The band of the Si-O stretch of OH bonded to Si (mixed with the motion of the slab's own bonds; the higher in wavenumber of 2 such; one mode per cell) at the reacting site after the step O-HfI3* + H2S → O-HfI2(SH)* + HI (earlier: HfI4 binds at O-H and loses I as HI) on (101) surface of α-cristobalite SiO2 with 4.9 Q³ silanols/nm² (1.6 nm² cell) was studied in rev-vdW-DF2 (remark: not checked against measurements; the product may have lower forms), where its infrared intensity (per cell, field normal to the surface) equals 0.6 km/mol.
The band of the Si-N stretch of NH2 bonded to Si (mixed with the motion of the slab's own bonds; one mode per cell) at the reacting site after the step N-HfCl2(NH2)* + NH3 → N-HfCl(NH2)2* + HCl (earlier: HfCl4 binds at N-H and loses Cl as HCl, then NH3 replaces the grafted group's Cl with NH2, releasing HCl) on β-Si3N4(0001) with surface densities of 6.0 nm⁻² for NH2 and 6.0 nm⁻² for NH (1.5 nm² cell) was studied in PBEsol (remark: not checked against measurements; the product may have lower forms; less sure, as it couples to atoms that were held; rough, from few k-points), where its infrared intensity (per cell, summed over both in-plane directions) equals 44 km/mol.
The band of the Al-O stretch of OH bonded to two Al (2 modes per cell) at the reacting site after the step O-H* + Si(nPr)Cl3 → O-Si(nPr)Cl2* + HCl on hydroxylated α-Al2O3(0001), with 15.3 bridging OH per nm² (1.4 nm² cell) was studied in PBEsol (remark: not checked against measurements; the product may have lower forms; less sure, as it couples to atoms that were held; rough, from few k-points), where its infrared intensity (per cell, summed over both in-plane directions) equals 91 km/mol.
Within rev-vdW-DF2, the band of the Si-H stretch of SiH bonded to three Si (2 modes per cell) at the reacting site after the step SiH2Cl2(g) → SiH2Cl* + Cl* (at two bonded surface atoms (bare Si and bare Ge)) on otherwise H-terminated Si(110) (1.3 nm² cell) (remark: not checked against measurements; the product may have lower forms) is found to have an infrared intensity (per cell, field normal to the surface) of 9.9 km/mol.
The band of the bend of OH bonded to Ga and In (mixed with the bend of OH bonded to two Zn; the 3rd highest in wavenumber of 3 such; one mode per cell) at the reacting site after the step O-H* + AlMe3 → O-AlMe2* + CH4 on amorphous InGaZnO4 surface with 6.9 OH groups per nm² (1.2 nm² cell) was studied in r²SCAN+rVV10 (remark: not checked against measurements; one small patch, and a learned potential made the glass; the product may have lower forms), where its infrared intensity (per cell, field normal to the surface) equals 0.6 km/mol.
Within r²SCAN+rVV10, the band of the antisymmetric deformation of CH3 bonded to Ru and Si (mixed with the antisymmetric deformation of CH3 bonded to Si; the higher in wavenumber of 2 such; 2 modes per cell) at the reacting site before the step SiMe3* → SiMe2* + Me* (earlier: SiMe3(NMe2) dissociates at its bond to NMe2) on clean Ru(0001) surface (1.0 nm² cell) (remark: not checked against measurements) is found to have an infrared intensity (per cell, field normal to the surface) of 1.2 km/mol.